First-principles data

Within PET-OMat-S (machine-learned potential), orthorhombic Zr₂TiCo₃Cu₆ in Fmmm (+1.6% (001) biaxial strain) is found to have an E_strain of 4.555 meV per atom and a direction-averaged in-plane stress σip (positive for tension) of 3.446 GPa. Within MACE-MPA-0 (machine-learned potential), monoclinic lithium chromium oxide in C2/m (-0.75% (001) biaxial strain) (remark: doubtful) is found to have an E_strain of 1.185 meV per atom and a direction-averaged in-plane stress σip (positive for tension) of -2.789 GPa. hexagonal ScV₂ in P6/mmm (+2% (0001) biaxial strain) was studied in optPBE-vdW (remark: doubtful), where its E_strain equals 9.287 meV per atom. orthorhombic Sn₂Si₄C₃Ge₃ in Pmm2 (-2% (010) biaxial strain) was studied in MACE-MPA-0 (machine-learned potential), where its E_strain equals 6.928 meV per atom and its direction-averaged in-plane stress σip (positive for tension) equals -3.124 GPa. RuIn3 in P42/mnm (+1% uniaxial strain along [100], other dimensions held) was studied in DFT-PBEsol, where its E_strain equals 1.091 meV per atom and its σ (uniaxial, tension positive) equals 1.630 GPa. tetragonal Sr₂FeIr₄Ge₃ in P-4m2 (-1.5% [110] uniaxial strain) was studied in PET-OMat-S (machine-learned potential), where its E_strain equals 1.807 meV per atom and its σ (uniaxial, tension positive) equals -2.079 GPa. cubic tetramanganese nitride in Pm-3m (-1.6% [111] uniaxial strain) was studied in DFT (r2SCAN) (remark: doubtful), where its E_strain equals 1.611 meV per atom and its σ (uniaxial, tension positive) equals -2.832 GPa. monoclinic AgZnGaSe₃ in Cm (+1.5% [010] uniaxial strain) was studied in DFT (r2SCAN), where its E_strain equals 1.054 meV per atom and its σ (uniaxial, tension positive) equals 0.918 GPa. Nb3B4 in Immm (+1.6% biaxial strain in the (010) plane) was studied in PET-MAD-S 1.6 (machine-learned potential), where its E_strain equals 8.269 meV per atom and its direction-averaged in-plane stress σip (positive for tension) equals 7.889 GPa. Within PET-OMat-S (machine-learned potential), monoclinic Cs₂CaMn₂Te₄ in C2/m (+2.4% (010) biaxial strain) is found to have an E_strain of 4.656 meV per atom and a direction-averaged in-plane stress σip (positive for tension) of 0.780 GPa. trigonal Ir₂CoPdSi₂ in P3m1 (-1% (0001) biaxial strain) was studied in HSEsol (remark: doubtful), where its E_strain equals 3.702 meV per atom and its direction-averaged in-plane stress σip (positive for tension) equals -4.428 GPa. Within DFT (r2SCAN), hexagonal Cu₃Sn in P6₃/mmc (+1.2% (11-20) biaxial strain) is found to have an E_strain of 1.564 meV per atom and a direction-averaged in-plane stress σip (positive for tension) of 1.616 GPa. trigonal ordered Si₀.₅Sn₀.₅ in P3m1 (-1.5% (0001) biaxial strain) was studied in PET-MAD-S 1.6 (machine-learned potential), where its E_strain equals 4.805 meV per atom and its direction-averaged in-plane stress σip (positive for tension) equals -1.924 GPa. tetragonal ordered V₃Al₀.₅Ga₀.₅ in P-4m2 (-1.5% (001) biaxial strain) was studied in PET-OMat-S (machine-learned potential) (remark: doubtful: this method may have relaxed the cell to another structure than the given one), where its E_strain equals 5.702 meV per atom and its direction-averaged in-plane stress σip (positive for tension) equals -4.670 GPa. Mn2Ni3 in R-3m (-1.2% biaxial strain in the (10-10) plane) was studied in PET-OMat-S (machine-learned potential), where its E_strain equals 3.809 meV per atom and its direction-averaged in-plane stress σip (positive for tension) equals -4.768 GPa. Within PET-OMat-S (machine-learned potential), monoclinic ordered Si₀.₅Ge₀.₂₅Sn₀.₂₅ in P2/m (+1% (010) biaxial strain) is found to have an E_strain of 2.018 meV per atom and a direction-averaged in-plane stress σip (positive for tension) of 1.278 GPa. Within PET-OMAD-S (machine-learned potential), rhombohedral ordered In₀.₅Ga₂.₅BP₄ in R3m (uniaxial [0001] strain of +1.6%, laterally clamped) is found to have an E_strain of 2.912 meV per atom and a σ (uniaxial, tension positive) of 3.095 GPa. Within SevenNet-0 (machine-learned potential), rhombohedral Nb₂Co₃Cu in R-3m (-1% (10-10) biaxial strain) is found to have an E_strain of 2.268 meV per atom and a direction-averaged in-plane stress σip (positive for tension) of -2.820 GPa. Within SevenNet-0 (machine-learned potential), BaCu2O2 in I41/amd (+2% uniaxial strain along [100]) is found to have an E_strain of 1.465 meV per atom and a σ (uniaxial, tension positive) of 1.352 GPa. Within WC, SrAuO2 in C2/m (-0.5% uniaxial strain along [010]) is found to have an E_strain of 0.173 meV per atom and a σ (uniaxial, tension positive) of -0.750 GPa. Within SevenNet-l3i5 (machine-learned potential), Na4GaCl5 in C2/m (+2% biaxial strain in the (001) plane) is found to have an E_strain of 2.521 meV per atom and a direction-averaged in-plane stress σip (positive for tension) of 0.806 GPa. Within DFT-PBEsol, monoclinic Ni₂AgCu₅ in C2/m (+1% (010) biaxial strain) (remark: doubtful) is found to have an E_strain of 1.958 meV per atom. Ba2Bi2O7 in C2/m (-3.6% biaxial strain in the (010) plane) was studied in PET-MAD-S 1.6 (machine-learned potential), where its E_strain equals 8.295 meV per atom and its direction-averaged in-plane stress σip (positive for tension) equals -1.761 GPa. Within DFT-PBEsol, Fe2CoPd in Cmmm (+1.5% biaxial strain in the (001) plane) (remark: doubtful) is found to have an E_strain of 5.187 meV per atom. Within CHGNet 0.3.0 (machine-learned potential), TiRuSi in Pnma (-3% biaxial strain in the (001) plane) is found to have an E_strain of 4.720 meV per atom and a direction-averaged in-plane stress σip (positive for tension) of -1.317 GPa. Within MACE-MPA-0 (machine-learned potential), orthorhombic Mo₃RuCN in Imm2 (+0.5% [100] uniaxial strain) is found to have an E_strain of 0.266 meV per atom and a σ (uniaxial, tension positive) of 1.441 GPa. cubic cesium lead chloride (+2% [110] uniaxial strain) was studied in DFT (LDA), where its E_strain equals 0.685 meV per atom and its σ (uniaxial, tension positive) equals 0.335 GPa. Within PET-OMat-S+D3(BJ) (machine-learned potential), monoclinic PbCd₃S₄ in Pm (+1.5% (001) biaxial strain) is found to have an E_strain of 2.229 meV per atom and a direction-averaged in-plane stress σip (positive for tension) of 0.945 GPa. Li3PSe4 in Pmn21 (-1.6% biaxial strain in the (010) plane) was studied in DFT (r2SCAN), where its E_strain equals 1.553 meV per atom and its direction-averaged in-plane stress σip (positive for tension) equals -0.670 GPa. Within MACE-MPA-0 (machine-learned potential), Ca3ScNSb2 in Immm (+1% uniaxial strain along [010]) is found to have an E_strain of 0.697 meV per atom and a σ (uniaxial, tension positive) of 0.913 GPa. orthorhombic Mg₂In₄AlZnSn₄ in I222 (-0.5% (010) biaxial strain) was studied in hybrid DFT (HSE06), where its E_strain equals 0.369 meV per atom and its direction-averaged in-plane stress σip (positive for tension) equals -0.495 GPa. hexagonal CdAg₃ in P6₃/mmc (-0.75% (0001) biaxial strain) was studied in CHGNet 0.3.0 (machine-learned potential), where its E_strain equals 0.524 meV per atom and its direction-averaged in-plane stress σip (positive for tension) equals -0.557 GPa.